First-principles data

vacancy on the Si site near the interface of the ZrO<sub>2</sub>/SiO<sub>2</sub> layers on Si(001), in Si, 1.7 Å from interface 1 (upper Si(001) face in contact with SiO<sub>2</sub>), site coordinated by 4 Si / r2SCAN (remark: one site in one model; a nearby site is lower; a lower state of another sort isn't counted; the defect moves or rebonds away from this site; includes a wider rearrangement of the stack; the same calculation in HSE06 missed its lab check) / U_eff = E(q+1) + E(q−1) − 2E(q) at q = 0 0.34 eV
aluminum (Fm-3m), brittle cleavage along a (111) sheet of W solutes occupying Al lattice sites, W coverage 3.63 atoms nm⁻² or 1 per 4 primitive 1×1 cells of the plane, no net cell charge, cut through a 2.30 Å interlayer gap, W embedded in the bulk before separation / r2SCAN (remark: estimated from the stress that remains) / sheet-normal dilatation -0.05 Å
reaction Cu(hfac)(vtms)(g) + 8 O3(g) + 5/2 H2(g) → Cu(s) + vtms(g) + 5 CO2(g) + 8 O2(g) + 6 HF(g), hfac: hexafluoroacetylacetonate, vtms: vinyltrimethylsilane, SiC5H12 / ωB97M-V with measured sublimation enthalpies (remark: this method missed its lab check) / ΔH_298K for the reaction -35.12 eV
interstitial H in a non-crystalline In-Ga-Sn mixed oxide (In:Ga:Sn = 4:1:1 by moles of metal), charge: -1, H–Sn bond: 1.80 Å, H–In bond: 1.97 Å, nearest O to H: 2.36 Å / r2SCAN (remark: a learned potential made the glass; this method's wavenumbers just missed their lab check) / ω<sub>max</sub> of H (harmonic) 1606 cm^-1 / Bader charge of H -0.41 e
amorphous-phase LaAlO<sub>3</sub>, reaction Al-O + NH3 → Al-NH2 + H-O of one molecule with one Al-O bond, 3 typical bonds, averaged / PBE0-D3(BJ) on r2SCAN+rVV10 geometries (remark: barely checked against measurements; a learned potential made the glass; probably about 0.2 eV too low, to judge by coupled cluster on molecules; the search is unsure in glasses with a metal; at some sites the attacked bond doesn't fully break; at some sites it includes a lasting rearrangement of the glass) / transition-state energy relative to the gas-phase molecule and pristine glass 1.97 eV
β-Si3N4(0001) with 6.0 NH2 and 6.0 NH per nm², reaction N-H* + Ta(OEt)5 → N-Ta(OEt)4* + EtOH (first ligand exchange), 1.50 nm² cell / RPBE//r2SCAN+rVV10 (remark: not checked against measurements) / reactant adsorption energy (negative if bound) 0.79 eV / final-state energy with the by-product desorbed, referenced to the isolated reactants 0.93 eV / energy change on going from infinitely separated reactants to surface-bound products, before any desorb 1.29 eV / energy required to desorb the gaseous product -0.37 eV
amorphous indium zinc oxide with an atomic In:Zn ratio of 5:1, Zn atom (bonded to 5 O at 1.98 to 2.49 Å), no defects, quench #7 / LAK on r2SCAN geometries (remark: such values missed their lab check; a learned potential made the glass) / ⁶⁷Zn C_Q -17.2 MHz
bare W(110), ordered monolayer of the thiol C6H6S (R-SH → RS* + ½ H2, R = phenyl) / BEEF-vdW on rev-vdW-DF2 geometries (remark: not checked against measurements; a small difference, which magnifies errors; at one density or more, a ring has leant over, and binds through its carbons) / differential reaction energy per molecule from 3.54 to 4.04 molecules/nm² (negative = favorable) -0.2 eV / differential reaction energy per molecule from 4.04 to 4.72 molecules/nm² (negative = favorable) -3.7 eV
bare (111)-oriented platinum surface, C atom (in C12H9Co2O6; bonded to C and 2 Co, and to Pt of the surface) of reacted dicobalt hexacarbonyl tert-butylacetylene (split into C12H9Co2O6 (on Pt) and H (on Pt)), surface coverage 0.94 nm⁻² / r2SCAN+rVV10 (remark: other products may be lower) / carbon–carbon bond length 1.41 Å / distance from C to its nearest bonded Co neighbour 1.96 Å / longest C–Co bond 1.97 Å / C–Pt(surf) bond length 2.02 Å / height h above the top non-H atom of the adsorbate-free slab 1.9 Å
N outdiffusion at θ-CuAl<sub>2</sub>(001) (Al termination), 4 N adatoms per cell (5.5 per nm²), the least tightly bound one going from its lowest-energy absorbed state 2.15–5 Å deep to the lowest-energy one up to 2.15 Å deep, the rest staying on the surface / rev-vdW-DF2 + harmonic transition-state theory (remark: not checked against measurements) / log10 of the rate coefficient in 1/s at 200 °C 2.0 / log10 of the rate coefficient in 1/s at 300 °C 3.9 / log10 of the rate coefficient in 1/s at 400 °C 5.3
a single Re adatom at a B step (with a triangular microfacet) of Re(0001) / transition-state theory on r2SCAN+rVV10 (remark: this method missed its lab check on barriers) / per-path rate constant for hopping along the foot of the step at 25 °C 520 s⁻¹ / per-path rate constant for hopping along the foot of the step at 100 °C 42000 s⁻¹ / per-path rate constant for hopping along the foot of the step at 250 °C 6.2e+06 s⁻¹ / per-path rate constant for hopping along the foot of the step at 400 °C 9.9e+07 s⁻¹
H-elimination step cyclo[C(CH)CCCHCH(O)]* → cyclo[C(CH)CCCCH(O)]* + H* on an Ir(100) slab / r2SCAN+rVV10//rev-vdW-DF2 (remark: not checked against measurements) / Δ<sub>r</sub>E for separately adsorbed species 0.29 eV